First-principles data

Within r2SCAN meta-GGA, MoCr2MnB4 (No. 25) is found to have an average net Bader charge per Mo atom of 0.73 e, an average net Bader charge per Cr atom of 0.87 e, an average net Bader charge per Mn atom of 0.69 e and an average net Bader charge per B atom of -0.79 e.
Within r2SCAN meta-GGA, La3Co4Ga2 (No. 12) is found to have an average net Bader charge per La atom of 1.20 e, an average net Bader charge per Co atom of -0.63 e and an average net Bader charge per Ga atom of -0.55 e.
FeAl4 (C2/c) was studied in r2SCAN meta-GGA, where its average net Bader charge per Fe atom equals -5.72 e and its average net Bader charge per Al atom equals 1.43 e.
Within r2SCAN meta-GGA, BaGaSbO5 (No. 15) is found to have an average net Bader charge per Ba atom of 1.62 e, an average net Bader charge per Ga atom of 1.94 e, an average net Bader charge per Sb atom of 3.11 e and an average net Bader charge per O atom of -1.34 e.
TaCo4B2 (No. 65) was studied in r2SCAN meta-GGA, where its average net Bader charge per Ta atom equals 1.68 e, its average net Bader charge per Co atom equals -0.03 e and its average net Bader charge per B atom equals -0.77 e.
Within r2SCAN meta-GGA, Mg3NiRh2 (Cmmm) is found to have an average net Bader charge per Mg atom of 1.58 e, an average net Bader charge per Ni atom of -1.15 e and an average net Bader charge per Rh atom of -1.79 e.
Within r²SCAN+U, Rb4KPu3O12 (No. 87) is found to have an average net Bader charge per Rb atom of 0.87 e, an average net Bader charge per K atom of 0.86 e, an average net Bader charge per Pu atom of 2.71 e and an average net Bader charge per O atom of -1.04 e.
C7H6O4S (No. 14) was studied in r²SCAN+rVV10, where its average net Bader charge per C atom equals 0.48 e, its average net Bader charge per H atom equals 0.19 e, its average net Bader charge per O atom equals -1.21 e and its average net Bader charge per S atom equals 0.36 e.